compound & space group & system & theory & tensile surface stress averaged over directions [N/m] \\
\hline
CaCo$_2$Ge$_2$(101) & No. 139 & outermost layer a half-occupied layer of Ca, subsurface Co & r2SCAN & -0.4 \\